| Crystal | System | Functional | Remark | Result |
|---|---|---|---|---|
| unsupported (101) nanosheet comprising 6 cationic layers of t-ZrO2 (P42/nmc) | indexed on a 3.6 × 3.6 × 5.2 Å cell, bare, doped with 1 Si for Zr per 45 Å² cell, dopants in the second cation layer | PBEsol on r²SCAN+rVV10 geometries | not checked against measurements | solution energy with α-cristobalite consumed and monoclinic ZrO2 released 0.640 eV per Si; doping-induced change in the vacuum level difference (dopant-side surface minus opposite surface) 0.11 eV |
| free-standing HfO2 slab (parent phase: polar orthorhombic Pca21, orientation: (100), cation layers: 6) | polar axis c, 1×2 cell, bare, doped with 1 Si for Hf per 51 Å² cell, dopants in the outermost cation layer | r²SCAN+rVV10 | not checked against measurements; the doped film is only metastable | solution energy with α-cristobalite consumed and monoclinic HfO2 released -0.104 eV per Si; doping-induced change in the vacuum level difference (dopant-side surface minus opposite surface) -0.04 eV |
| unsupported (101) nanosheet comprising 6 cationic layers of t-Hf0.5Zr0.5O2 (P42/nmc) | indexed on a 3.6 × 3.6 × 5.2 Å cell, Hf and Zr in alternate planes, bare, doped with 1 Si for Hf per 45 Å² cell, dopants in the second cation layer | r²SCAN on r²SCAN+rVV10 geometries | not checked against measurements | solution energy with α-cristobalite consumed and monoclinic HfO2 released 0.734 eV per Si; doping-induced change in the vacuum level difference (dopant-side surface minus opposite surface) 0.18 eV |